First-principles data

Al2Fe (Fd-3m, #227) was studied in PBEsol+DMFT, where its largest lasting moment of a d shell in the paramagnet equals 0.331 μB and its largest instantaneous moment of a d shell equals 1.690 μB. Within PBEsol+DMFT, a neutral gallium vacancy (V_Ga) in GaZnMn4C2 (P-6m2, #187) (32 atoms per supercell) is found to have a largest lasting moment of a d shell in the paramagnet of 1.876 μB and a largest instantaneous moment of a d shell of 2.582 μB. MoW2SiC4 (P3m1, #156) was studied in PBEsol+DMFT, where its largest lasting moment of a d shell in the paramagnet equals 0.202 μB and its largest instantaneous moment of a d shell equals 1.766 μB. Ag3Mn3VSe8 (R-3m) was studied in PBEsol+DMFT, where its largest lasting moment of a d shell in the paramagnet equals 3.933 μB and its largest instantaneous moment of a d shell equals 4.054 μB. Al2MoTi3 (P-3m1, #164) was studied in PBEsol+DMFT, where its largest lasting moment of a d shell in the paramagnet equals 0.120 μB, its largest instantaneous moment of a d shell equals 1.681 μB and its mass enhancement of the quasiparticles equals 1.177. SnMn3Ge2 (P6/mmm, #191) was studied in PBEsol+DMFT, where its largest lasting moment of a d shell in the paramagnet equals 2.018 μB and its largest instantaneous moment of a d shell equals 2.659 μB. A neutral Te vacancy (site 2 of 2) in Co3Te4 (R-3m) (28-atom cell) was studied in PBEsol+DMFT, where its largest lasting moment of a d shell in the paramagnet equals 0.969 μB and its largest instantaneous moment of a d shell equals 1.619 μB. Ni3PtCo3Fe (R-3m, #166) was studied in PBEsol+DMFT, where its largest lasting moment of a d shell in the paramagnet equals 2.571 μB and its largest instantaneous moment of a d shell equals 2.783 μB. Ge substituting for P in LiMnPO5 (P-1) (1 in 4) was studied in PBEsol+DMFT, where its largest lasting moment of a d shell in the paramagnet equals 2.849 μB and its largest instantaneous moment of a d shell equals 3.072 μB. Within PBEsol+DMFT, a neutral chromium vacancy (V_Cr) in Cr2W3N5 (P-6m2, #187) (40 atoms per supercell) (remark: doubtful: the result may owe much to the strain of another method's geometry) is found to have a largest lasting moment of a d shell in the paramagnet of 2.520 μB and a largest instantaneous moment of a d shell of 2.941 μB. Gold incorporated on the rhodium sublattice (Au_Rh) in Co3Rh (Pm-3m, #221) (substituted fraction x = 1/8) was studied in PBEsol+DMFT, where its largest lasting moment of a d shell in the paramagnet equals 0.788 μB and its largest instantaneous moment of a d shell equals 1.647 μB. Within PBEsol+DMFT, the (100) surface of MnCo4 (I4/m) (8.2 Å film) is found to have a largest lasting moment of a d shell in the paramagnet of 3.818 μB and a largest instantaneous moment of a d shell of 3.922 μB.